Computed values

orthorhombic SiO2 (space group Ima2, no. 46), -0.75% uniaxial strain along [100]
functional: DFT (PBEsol)
calculated band gap: 5.69 eV
measured: unstrained SiO2 (amorphous, fused silica): band gap 9.0 eV (298 K)

orthorhombic GeSi2 (space group Imm2, no. 44), -0.8% biaxial strain in the (001) plane
functional: HSE06@PBE
calculated band gap: 0.99 eV

hexagonal PbZnS2 (space group P-6m2, no. 187)
functional: HSE06 hybrid DFT
calculated band gap: 0.76 eV

h-BN, -3% uniaxial strain along [1-100]
functional: GW (G0W0 from LDA)
remark: doubtful: the cell may not be fully relaxed
calculated band gap: 5.02 eV
measured: unstrained BN (hexagonal, P63/mmc): band gap 5.8 eV (298 K)